We ran HSE06 on cobalt incorporated on the silicon sublattice (Co(Si)) in zinc-blende SiGe (an ordered alloy, net spin 2 μB at charge -1 and 3 μB at charge -2) (remark: such values missed their lab check) and found that its emission FWHM at 0 K for electron capture in charge state -1 is 0.09 eV and its FWHM at 0 K of the luminescence from hole capture by a centre of charge -2 is 0.07 eV.
We ran LAK on r2SCAN geometries on a Ga atom (bonded to 4 O; 2.73 Å from the defect) at interstitial H (charge +1; as a hydroxyl; nearest metals Ga at 2.4 Å, Ga at 2.5 Å, Ga at 2.5 Å, Ga at 2.7 Å and In at 3.2 Å) in amorphous mixed oxide of indium, gallium and zinc in the atomic proportions 1:3:2 (remark: such values missed their lab check; a learned potential made the glass) and found that its gallium-71 quadrupolar coupling C_Q is 18.3 MHz.
When a free-standing β-Ga2O3 (001) slab (C2/m phase) with 6 cation layers (indexed on a 12.2 × 3.0 × 5.8 Å cell, 2×1 cell, with 4 HF taken up on each face per 37 Å² cell) is calculated with r2SCAN+rVV10 (remark: not checked against measurements; some molecules are loosely bound and turn easily; sensitive to the arrangement of H; the k-mesh can miss a band edge), the ionization energy averaged over both surfaces is 9.32 eV, the depth of the conduction band minimum below the vacuum level, averaged over both faces is 6.24 eV and the computed bandgap energy (counting any surface states) is 3.1 eV.
We ran LAK on r2SCAN geometries on an In atom (bonded to 6 O; 3.73 Å from the defect) at an O vacancy holding two H (charge +2; as one H on metal and a hydroxyl; the missing O was bonded to 4 In; nearest metals In at 2.1 Å, In at 2.2 Å, In at 2.3 Å, In at 2.3 Å and In at 3.4 Å) in amorphous In-Ga-Zn oxide (In:Ga:Zn = 10:1:1) (remark: such values missed their lab check, which had only other elements; a learned potential made the glass; the sign means little, as η is near 1) and found that its ¹¹⁵In C_Q is -200 MHz.
When an O atom (bonded to 1 In and 3 Zn; 3.16 Å from the defect) at an O vacancy (charge +2; the missing O was bonded to 3 In and 1 Zn; nearest metals Zn at 2.1 Å, In at 2.2 Å, In at 2.5 Å, In at 2.7 Å and Zn at 3.4 Å) in amorphous InZnO_x (In/Zn = 1/1) is calculated with HSE06 on r2SCAN geometries (remark: such values missed their lab check; a learned potential made the glass; the sign means little, as η is near 1), the ¹⁷O QCC (C_Q) is -4.21 MHz.
When acetylacetonate adsorbed on Ru(0001) (1.02 nm² cell, acac: acetylacetonate) is calculated with rev-vdW-DF2 (remark: a forced packing, past saturation), the work function at an adsorbate density of 5.9 nm⁻² is 4.71 eV and the average QTAIM (Bader) charge per adsorbate at 5.9 nm⁻² is -0.50 e.
When the transition state for the gas-phase protolysis reaction Ir(CH2CHCH2)(CO)3 + HI → IrI(CO)3 + CH3CHCH2 (singlet path) is calculated with ωB97X-D3(BJ), the Ir···C separation in the bond undergoing cleavage is 2.20 Å, the MBO of the breaking Ir–C bond is 0.75, the H···I separation in the bond undergoing cleavage is 1.71 Å, the MBO of the breaking H–I bond is 0.73, the forming Ir–I bond length is 2.79 Å and the MBO(Ir···I) for the bond being formed is 0.35.
When the gas-phase dissociative ionization e⁻ + Hf(OMe)3 → Hf(OMe)2 + OCH3⁺ (rearranged) + 2 e⁻ is calculated with r2SCAN-D4//ωB97X-D3(BJ) (remark: not checked against measurements), the 0 K thermochemical threshold energy is 12.63 eV.
When a pair made of boron incorporated on the beryllium sublattice and hydrogen in an interstitial position (B(Be)–H(i)) in wurtzite beryllium oxide (charge -2, C1 symmetry, local vibrational mode: the 3rd highest of 3, a bend or wag of H across its bond to B) is calculated with RPBE at r2SCAN's lattice, the harmonic frequency is 1122 1/cm.
When SiF4/anatase-TiO2(101), clean surface (coverage 0.86 per nm², intact) is calculated with HSE06-D3//r2SCAN+rVV10 (remark: not checked against measurements; at best metastable, as a reacted form is lower in r2SCAN+rVV10), the adsorption energy (negative if bound) is -0.69 eV.
When a Zn atom (neighbours O at 1.92, 1.94, 1.96 and 2.12 Å; H at 1.73 Å; nearest metal In at 2.93 Å; 1.73 Å from the defect) at interstitial H (charge 0; as H on metal; nearest metals Zn at 1.7 Å, In at 2.5 Å, Ga at 2.6 Å, In at 2.7 Å and In at 2.7 Å) in amorphous In-Ga-Zn oxide (In:Ga:Zn = 2:1:1) is calculated with r²SCAN (remark: a learned potential made the glass; this form is never the stable one in HSE06), the s-channel spin population in the atom's projector augmented-wave sphere is -0.016 electrons, the p component of the local spin magnetization in the PAW sphere is -0.009 electrons and the d component of the site-projected spin magnetisation (PAW sphere) is 0.107 electrons.
When the 180° (100) domain wall of tetragonal PbTiO3 (held at its room-temperature lattice) is calculated with HSE06 on r2SCAN+rVV10 geometries (remark: not checked against measurements), the computed bandgap energy (of a single domain, on the supercell's k-mesh) is 2.9 eV, the computed bandgap energy (with the walls, on the supercell's k-mesh) is 3.0 eV, the VBM position relative to the single-domain VBM is -0.05 eV and the Ec − Ec(single domain) is 0.01 eV.